Q: What does r2SCAN give for KTlAg4Nb2S8 [Pm] (remark: doubtful: it relaxed to a cell whose proportions differ from the given one's by over 8%)?
A: The formation enthalpy is -0.76 eV atom⁻¹.

Q: What does RPA@r2SCAN give for Ti2AgCu [P4mm]?
A: The formation enthalpy is -0.08 eV atom⁻¹.

Task: estimate the PET-OMAD-S (machine-learned potential) result for HfPd2Cu [P4/mmm].
Answer: formation enthalpy -0.56 eV atom⁻¹

Q: What does PBEsol give for CsIrSe2 [R3m]?
A: The formation enthalpy is -0.62 eV atom⁻¹.

Task: estimate the PET-OMAD-S (machine-learned potential) result for HgIn2PbCl4 [C2/m].
Answer: formation enthalpy -0.81 eV atom⁻¹

Task: estimate the HSE06 result for HfNb3C4 [Cmmm].
Answer: formation enthalpy -0.79 eV atom⁻¹

Task: estimate the PBEsol result for YAuInGa4 [P4/mmm].
Answer: formation enthalpy -0.37 eV atom⁻¹

Q: What does vdW-DF2 give for Na3Ag2AuC6 [C2/m]?
A: The formation enthalpy is 0.05 eV atom⁻¹.

Q: What does optPBE-vdW give for In3AlN2SbP [Cm]?
A: The formation enthalpy is -0.02 eV atom⁻¹.

Task: estimate the r2SCAN result for AgGaSSe [I2_12_12_1].
Answer: formation enthalpy -0.59 eV atom⁻¹

Q: What does r2SCAN give for NiAl2 [Fm-3m]?
A: The formation enthalpy is -0.45 eV atom⁻¹.

Task: estimate the LDA result for Mg2Cd3O5 [Imm2].
Answer: formation enthalpy -1.72 eV atom⁻¹

Q: What does PBEsol give for Ba2AuAlO4 [P4/mmm]?
A: The formation enthalpy is -2.42 eV atom⁻¹.

Task: estimate the LDA+SOC result for CuSn2 [Fm-3m].
Answer: formation enthalpy 0.00 eV atom⁻¹

Q: What does HSE06+D3(BJ) give for TiZr2S6 [C2/m]?
A: The formation enthalpy is -1.75 eV atom⁻¹.

Task: estimate the LDA result for YCO3F [P-62m] (remark: doubtful: it includes the strain energy of another functional's geometry).
Answer: formation enthalpy -2.99 eV atom⁻¹